Within binary-encounter-Bethe (BEB) theory on G0W0 levels//ωB97X-D3(BJ), gaseous SiF2Cl2 (name: dichlorodifluorosilane) (remark: not checked against measurements) is found to have a Maxwellian-averaged ionization rate coefficient at an electron temperature of 2 eV of 7.5e-17 m³/s, a Maxwellian-averaged ionization rate coefficient at an electron temperature of 3 eV of 9.6e-16 m³/s, a Maxwellian-averaged ionization rate coefficient at an electron temperature of 5 eV of 8.8e-15 m³/s and a Maxwellian-averaged ionization rate coefficient at an electron temperature of 10 eV of 5.8e-14 m³/s.
Within GGA-PBEsol, perovskite-type SrHfO₃ co-doped on the Hf sublattice with 1 Mg and 1 W per 8 formula units (most stable configuration found, fully relaxed, P1̄ symmetry, pseudocubic a ≤ b ≤ c) (remark: the same calculation in r2SCAN+rVV10 missed its lab check) is found to have a soft-mode frequency ωs in the a direction of 75 cm^-1, a soft-mode wavenumber along b of 74 cm^-1, a frequency of the c-polarised soft phonon of 129 cm^-1, a soft-mode share of the a-axis lattice permittivity of 0.17, a soft-mode fraction of the ionic dielectric tensor component ε_ion,bb of 0.11 and a soft-mode share of the c-axis lattice permittivity of 0.18.
one additional F atom incorporated in an amorphous W₄N matrix (single cell, highest saddle point on the lowest-barrier percolation path, W neighbors at 2.03, 2.05 and 2.38 Å, no ZPE correction) was studied in PBEsol on rescaled r²SCAN geometries (remark: not checked against measurements; the glass itself settled at a site, which makes this unsure; a most stable site has a host atom moved to another place, and a lower one may have been missed; for H in metallic glasses such barriers are mostly above the measured ones; a learned potential made the glass), where its activation energy for diffusion equals 2.31 eV.
Within r²SCAN-D4//ωB97X-D3(BJ), the gas-phase dissociative electron attachment e⁻ + Te(OH)(OtBu) → Te(OH) + OtBu⁻ (remark: not checked against measurements) is found to have a thermodynamic energy threshold E_thr at 0 K of 0.60 eV.
Ar randomly substituted for W in W (Im3̄m, #229) (defect-to-lattice-site ratio 3.0:100) was studied in LDA on PBEsol geometries, where its density of states at the Fermi level equals 0.46 states/(eV atom).
H loss from CH₃CCHCCH₂* to give CH₂CCHCCH₂* and H* on the Al-terminated (100) facet of RuAl already carrying 7.4 Al adatoms per nm² (slab area 1.07 × 10⁻¹⁴ cm² per cell) was studied in rev-vdW-DF2 (remark: this method missed its lab check on clean surfaces' barriers), where its barrier height from the adsorbed reactant to the transition state equals 1.27 eV, its activation barrier for the back reaction starting from separately adsorbed products equals 1.17 eV and its TS energy shift, covered minus clean surface, gas-referenced equals -0.48 eV.
Within PBEsol on r²SCAN geometries, Co migration by the vacancy mechanism in IrSi (Pnma) (on Si's site, paired with a vacancy of Si, axes b < a < c) (remark: not checked against measurements) is found to have an Eb(solute–vacancy), with Eb > 0 for attraction of 0.17 eV.
Within r²SCAN on r²SCAN+rVV10 geometries, a C atom (in a molecule with no bond to the surface; bonded to 3 H and N; one of 10 alike) of intact adsorbed Ta(NMe2)5 on Si(100)-(2×1) with the dangling bond of every dimer atom saturated by one H (surface concentration Γ = 0.85 nm⁻²) is found to have a ground-state q_Bader(C) of 0.37 e, a C Bader charge (core-hole state, incl. hole charge) of -0.74 e, a Bader electrons gained by the adsorbate upon core-hole creation (overestimates the charge transfer) of 0.09 and a peak-to-peak variation of the initial-state carbon 1s shift among like atoms of 0.40 eV.
Within HSE06 on r²SCAN geometries, silicon-doped α-Ga₂O₃ (R-3c), 6.25% Ga-site substitution, 2.6×10²¹ cm⁻³ (periodically doped with neutral impurities, r2SCAN cell parameters from before doping, excluding SOC) (remark: not checked against measurements) is found to have an impurity scattering potential for electrons (rms matrix element times cell volume) at q = 0.86 Å⁻¹ and 1.91 eV from the conduction band edge of 27 eV Å³.
H interstitial in amorphous In-Ga-Zn-O (In:Ga:Zn = 1:1:4) (averaged across sites) was studied in DD-PBE0 + transition-state theory with r²SCAN prefactors (remark: a learned potential made the glass; not checked against measurements), where its log10(k/s⁻¹) for the lowest-barrier proton transfer between O atoms at 250 °C, q = +1 equals 7.4.
Within GGA-PBEsol, Ge at the Σ5 (001) twist grain boundary in fcc Ir (one solute atom per 0.74 nm²) (remark: the same calculation in r2SCAN missed its lab check) is found to have a min E_seg vs. substitutional solute in bulk Ir (E_seg < 0: segregation favored) of -0.86 eV.
gaseous InCl(OMe) (name: chloro(methoxo)indium) was studied in G0W0@ωB97X-D3(BJ)//ωB97X-D3(BJ) (remark: not checked against measurements), where its binding energy of occupied level 13 counted down from the HOMO, degenerate levels counted once equals 25.3 eV, its binding energy of occupied level 14 counted down from the HOMO, degenerate levels counted once equals 25.4 eV and its binding energy of occupied level 15 counted down from the HOMO, degenerate levels counted once equals 30.2 eV.
Ar diffusing interstitially in TaN (P6̄2m, #189) (pathway passes through substitutional Ar on the N site, with the N atom kicked out) was studied in r²SCAN+rVV10 on rescaled r²SCAN geometries (remark: not checked against measurements; the small cell strains the interstitial, raising its energy; the small cell strains the saddle, raising its energy; a lower path may have been missed), where its migration energy Em along [001] excluding zero-point energy equals 3.40 eV and its diffusion barrier along [001] with r2SCAN zero-point correction equals 3.37 eV.
Within HSE06, a Bi_Zn center in MgZnSe₂ (P4̄m2, #115) (chemically ordered alloy) (remark: a further charge may be stable) is found to have a lower end of the stable charge-state range of -1 e.
Within HSE06, Ge DB with Ge_2O backbonding near the SiO₂/Ge(001) interface (0.6 Å on the germanium side of interface no. 1) (remark: one site in one model; a metastable level; this method failed its lab check on Si and SiC; includes rebonding) is found to have a total mass-weighted displacement, +1/0 of 9.0 amu^½ Å.
MoS₂ (2H polytype, P63/mmc) containing 5.8×10²⁰ Re atoms per cm³ on 3.12% of its Mo lattice sites (layered bulk crystal, periodically repeated neutral dopants, lattice parameters fixed at the undoped r2SCAN+rVV10 values) was studied in r²SCAN+rVV10 (remark: not checked against measurements; rough, as the carriers share unlike valleys), where its average linear lattice strain if the cell were allowed to relax equals -0.040 %, its relative change in lattice parameter c on relaxing the cell equals -0.152 %, its eigenstrain perpendicular to the c axis equals 0.016 %, its linear lattice dilation per unit dopant density equals -0.69 Å^3 and its calculated ΔEg from dopant-induced strain only equals -0.008 eV.
Within PBE0-D3(BJ)/SMD//B3LYP-D4 with no outer waters and a literature proton hydration energy, the reaction [Sc(C₆H₅O₇)(H₂O)₄](aq) ⇌ [Sc(C₆H₅O₇)(OH)(H₂O)₃]⁻(aq) + H⁺(aq) (ligand, in any protonation state: citrate) (remark: the same calculation in ωB97M-V/SMD missed its lab check; the method's mean absolute error on like measurements is 4.1 log units) is found to have a −log Ka at 25 °C of 10.0.
Within optB88-vdW//rev-vdW-DF2, the reaction Ni(tmeda)Cl2* + Al* → Ni(tmeda)Cl* + AlCl* on Al/Ni-terminated NiAl(110) precovered with 12.2 Al per nm² (1.64 nm² cell, tmeda: tetramethylethylenediamine) (remark: the same calculation in rev-vdW-DF2 missed its lab check on clean surfaces' barriers; the surface itself rearranges; the clean surface was searched harder than the layer; the clean surface's cell may differ in width) is found to have a TS energy shift, covered minus clean surface, gas-referenced of -0.53 eV.
A Zn atom (bonded to 4 O at 1.95 to 2.00 Å) in gallium zinc oxide (amorphous, 1 Ga per 5 Zn) (pristine, quenched model 6) was studied in HSE06 on r²SCAN geometries (remark: such values missed their lab check; a learned potential made the glass), where its ⁶⁷Zn quadrupolar coupling constant C_Q equals 16.6 MHz.
an additional zinc atom in the amorphous Zr₄₁Si₁₁N₄₈ matrix (largest-void insertion with ionic relaxation, mean of the per-site values) was studied in r²SCAN (remark: not checked against measurements; a learned potential made the glass; the glass settled further at some sites), where its dissolution energy relative to bulk Zn equals 0.61 eV.
Within r²SCAN, H interstitial near the m-ZrO₂(001)/a-SiO₂ interface (on the a-SiO₂ side, 0.7 Å from interface 1, bonds: 1 O at charge +1, 1 Si at charge -1) (remark: one site in one model; one charge is only metastable; its depth differs with its charge; the same calculation in HSE06 missed its lab check) is found to have a thermodynamic transition level ε(+1/0) referenced to the valence band maximum of monoclinic ZrO₂ of 5.42 eV.
Within HISS, a V_P center in zinc-blende GaP (N↑ − N↓ equivalent to 0 μB at q = -1 and 1 μB at q = -2) (remark: one charge is never the lowest (negative U); such barriers missed their lab check, and real ones can be far lower) is found to have a classical electron-capture energy barrier from the crossing of the configuration-coordinate curves, initial charge -1 of 0.02 eV and a Marcus barrier for electron capture in charge state -1 of 0.02 eV.
Within r²SCAN+rVV10, tetragonal (P42/nmc) ZrO2 with Ga on 9.38% of the cation sites and V on 9.38% of the cation sites (stress-free, one quasi-random Zr26Ga3V3O64 cell) (remark: the tetragonal cell is distorted, and is tetragonal only on average) is found to have a volume per cation site of 33.53 Å^3.
The ligand transfer F* + SiCl4 → Cl* + SiFCl3, which hands Cl to a top Al atom (originally bonded to 5 F) on α-AlF₃(112̄0) (periodic surface cell, 1.39 nm² in area) was studied in RPBE//r²SCAN+rVV10 (remark: r2SCAN+rVV10 missed its lab check on barriers), where its activation energy from the adsorbed state equals 0.68 eV, its transition-state energy vs. reactants at infinite separation equals 1.07 eV and its backward barrier from the adsorbed product state equals 0.60 eV.
layered hexagonal (held flat) GaN with Gd on 33.3% of the cation sites (clamped to the wurtzite phase's (0001) plane at -1% biaxial strain, one quasi-random Ga32Gd16N48 cell) was studied in HSE06 on r²SCAN+rVV10 geometries (remark: not checked against measurements), where its energy above the wurtzite film equals 380.7 meV per formula unit.
Within r²SCAN+rVV10//rev-vdW-DF2, the reaction Co(CO)(NO)* → Co(NO)* + CO* on Al/Co-terminated CoAl(110) precovered with 11.0 O per nm² (slab area 0.91 × 10⁻¹⁴ cm² per cell) (remark: this method puts whole depositions too far uphill; the surface itself rearranges; the energy of spin polarization is rev-vdW-DF2's; the layer rearranges into a higher form than its reference, and a lower one may exist; the slab's lower magnetic state isn't used) is found to have a reaction energy with each species adsorbed separately of -0.37 eV.
Within harmonic transition-state theory on optB88-vdW//rev-vdW-DF2, the reaction Cu(C2H4)* → Cu* + C2H4* on Al/Cu-terminated η2-CuAl(001) (axes b < c < a) (remark: the same calculation in rev-vdW-DF2 missed its lab check on barriers) is found to have a log10 of the rate constant of the forward reaction in s⁻¹ at 200 °C of 7.5, a log10 of the rate constant of the forward reaction in s⁻¹ at 300 °C of 8.3, a log10 of the rate constant of the forward reaction in s⁻¹ at 400 °C of 8.9 and a log10 of the reverse rate constant in s⁻¹ at 300 °C, per site at unit coverages of 5.8.
Within r²SCAN on HSE06 geometries, the W_Hf-Mg_Hf complex in m-HfO₂ (charge -2, spin 1, about C1 symmetry, nucleus: Hf with 7 O at 2.04 to 2.24 Å, 3.42 Å from the atom with the most spin) is found to have a spin-up minus spin-down electron count in the atom's Voronoi cell of 0.004 electrons.
Within GGA-PBEsol, the Al cluster of 5 atoms on β-Si₃N₄(101̄0) carrying 4.5 NH₂/nm² and 4.5 NH/nm² (lowest-energy isomer identified, without surface reaction) (remark: the same calculation in r2SCAN+rVV10 missed its lab check) is found to have an energy per atom relative to the bulk metal of 1.34 eV, a mean adsorption energy per atom relative to free atoms (positive = exothermic) of 2.47 eV and a binding energy relative to separate adsorbed clusters of 3 and 2 atoms (positive if bound) of 1.99 eV.
One N2 molecule in a-Na₂Si₂O₅ (lowest-energy site in one cell, centered 2.85 Å from the nearest atom of the pristine glass, shortest contact N–Na 2.45 Å) was studied in PBE0-D3(BJ) on r²SCAN+rVV10 geometries (remark: not checked against measurements; a learned potential made the glass), where its dissolution energy (referenced to the free gas, negative if favorable) equals -0.10 eV.
Within GGA-PBEsol, the band of the umbrella of CH3 bonded to Si (3 modes per cell) at the reacting site before the step O-SiMe3* + Al2Me6 → O-Al2Me5* + SiMe4 (earlier: SiMe3(NMe2) binds at O-H and loses NMe2 as HNMe2) on hydroxylated α-Al₂O₃(0001) slab bearing 15.3 bridging OH per square nanometer of surface (computational cell 1.4 nm² in area) (remark: not checked against measurements; rough, from few k-points) is found to have an IR intensity per cell summed over both in-plane directions of 100 km/mol.
A Bi_Pd center in Pd₂Si (P6̄2m, #189) (most favorable crystallographically distinct site) was studied in RPBE on r²SCAN geometries (remark: not checked against measurements), where its Bi impurity formation energy, referenced to bulk Bi and bulk Pd equals 2.14 eV.